formula, system, functional, remark, ¹⁷O C_Q [MHz], asymmetry ηQ of the quadrupole coupling tensor
InGaZnO4 quenched into the amorphous state at 270 K ps⁻¹, "O atom (bonded to 2 In and 1 Zn; 2.68 Å from the defect) at interstitial H (charge -1; as a hydroxyl; nearest metals Zn at 2.4 Å, Zn at 2.5 Å, In at 2.7 Å, In at 2.8 Å and Ga at 3.2 Å)", r2SCAN, "such values missed their lab check; a learned potential made the glass; metals trap two of the electrons, and in HSE06 such forms are almost never as stable as charge +1", 4.45, 0.75